First-principles data

| formula | space group | case | expt. | functional | remark | result |
|---|---|---|---|---|---|---|
| iron carbodiimide | R-3m, #166 | - | - | PBEsol+SOC | - | magnetic moment 0.00 μB per atom |
| HfTi2N2 | Immm, #71 | at 10 GPa | - | DFT (r2SCAN) | - | longest distance from Ti to its first shell of neighbours 2.077 Å; change in volume -4.250 % |
| MgPtPdAu | Pmmm, #47 | - | - | DFT-PBEsol | - | volume 15.5 Å³ per atom |
| Ca4BiTe2Br | I4/mmm, #139 | - | - | BEEF-vdW | - | volume 33.6 Å³ per atom |
| NaIn3P2S2 | P-4m2, #115 | - | - | hybrid DFT (HSE06) | - | calculated band gap 1.78 eV |
| LiIr | P-6m2, #187 | - | - | hybrid DFT (HSE06) | doubtful | mean Fermi velocity 6.719 10⁵ m/s |
| Cs2PdS2 | Immm, #71 | - | - | DD-r²SCANH | - | calculated band gap 2.49 eV |
| Zr2WSi6 | C222, #21 | - | - | DFT-PBEsol | without LO-TO splitting | highest zone-center phonon 404 cm⁻¹ |
| PbNi2Sn2O7 | I4/mmm, #139 | - | - | DFT-PBEsol | not the ground state | lowest optical phonon at the zone centre (negative if imaginary) -78.62 cm⁻¹ |
| ScZrV2Sb2 | I4mm, #107 | - | - | DFT (r2SCAN) | - | lattice constant a 3.979 Å; lattice constant c 14.73 Å; density 6.858 g/cm³; mean distance to the nearest neighbour 2.799 Å |
| Ti3Zn2In | Cmmm, #65 | - | - | SOGGA | - | volume 15.9 Å³ per atom |
| Ti2Rh | I4/mmm, #139 | -1% biaxial strain in the (100) plane | unstrained Ti2Rh (phase not stated): band gap = 0 eV (a metal, no gap) | r²SCAN+D3(BJ)-ATM | - | calculated band gap 0.00 eV |
| Cs2BaZn2Se4 | C2/m, #12 | - | - | DFT-PBEsol | - | volume 32.0 Å³ per atom |
| Cu3PTe4 | P-43m | - | - | DFT-PBEsol | - | volume 25.1 Å³ per atom |
| BaZn3Ga | I4mm | - | - | PET-OMat-S (machine-learned potential) | without LO-TO splitting | highest zone-center phonon 158 cm⁻¹ |
| Fe2MnPd | Cmmm, #65 | - | - | hybrid DFT (HSE06) | not the ground state | density of states within about 0.2 eV of the Fermi level 0.357 states/eV per atom; spin polarisation near the Fermi level -39.97 %; largest spin moment on one atom 4.136 μB |
| Cs2KSbF6 | Fm-3m, #225 | - | - | PBE0 | - | calculated band gap 6.08 eV |
| Cd5ZnSSe5 | R3, #146 | -0.5% biaxial strain in the (0001) plane | - | DFT (r2SCAN) | - | energy relative to the unstrained cell 0.384 meV/atom; mean in-plane stress, positive in tension -0.458 GPa |
| Nb3Ru2Mo | Amm2 | - | - | hybrid DFT (HSE06) | - | volume 15.9 Å³ per atom |
| Rb3CuI2 | Immm, #71 | +0.5% biaxial strain in the (001) plane | - | DFT (r2SCAN) | - | volume 49.1 Å³ per atom |
| Nb3CrC4 | Pm-3m, #221 | - | - | DFT-PBEsol | without LO-TO splitting | highest zone-center phonon 630 cm⁻¹ |
| La6LuScO2 | Fm-3m, #225 | - | - | rMS-RPBEl | - | density of states within about 0.2 eV of the Fermi level 0.847 states/eV per atom |
| W3Ge2Si4 | C222, #21 | - | - | LAK | doubtful: it includes the strain energy of another functional's geometry | formation energy 0.04 eV per atom |
| sodium aluminate | P63/mmc, #194 | - | - | PET-OMAD-S (machine-learned potential) | - | volume 11.2 Å³ per atom |
| RhCuAl2 | P4/mmm, #123 | - | - | PET-OMAD-S (machine-learned potential) | - | shear modulus (Hill average) 64.03 GPa; Young's modulus (Hill average) 168.6 GPa; Poisson's ratio (Hill average) 0.317; longitudinal speed of sound in a polycrystal 5.821 km/s; transverse speed of sound in a polycrystal 3.015 km/s; elastic Debye temperature 427.4 K |
| Zr3S4Te2 | P-3m1, #164 | +1% biaxial strain in the (0001) plane | - | rVV10 | - | lowest optical phonon at the zone centre (negative if imaginary) 19.09 cm⁻¹ |
| LaGeNO2 | Imma, #74 | - | - | MACE-MPA-0 (machine-learned potential) | without LO-TO splitting | highest zone-center phonon 708 cm⁻¹ |
| BeGeSb2 | I-42d | - | - | DFT (LDA) | - | volume 24.3 Å³ per atom |
| YBi3O4Se2 | Amm2 | +1% biaxial strain in the (001) plane | - | DFT-PBEsol | without LO-TO splitting | highest zone-center phonon 510 cm⁻¹ |
| AgBiS2 | P-4m2 | - | AgBiS2 (phase not stated): formation enthalpy = -118.6 kJ/mol (298 K, EMF) | DFT (r2SCAN) | - | formation energy -0.20 eV per atom |
| HgZn2CdSSe3 | Cm, #8 | - | - | DFT-PBEsol | - | longitudinal speed of sound in a polycrystal 3.816 km/s; transverse speed of sound in a polycrystal 1.875 km/s; elastic Debye temperature 216.3 K |
| LiTlHfF6 | P312, #149 | - | - | r²SCAN+rVV10 | - | electron effective mass 0.93 electron masses |